crystal & space group & theory & magnetic moment [μB/atom] \\
\hline
In2Sn2Te3 & R-3m & r²SCAN+rVV10 & 0.00 \\
CsSrAu$_{4}$ & P6/mmm, No. 191 & r²SCAN & 0.00 \\
CaSn & Cmmm & PBEsol & 0.00 \\
SrCa$_{8}$P & P$\bar{3}$m1, No. 164 & PBEsol & 0.00 \\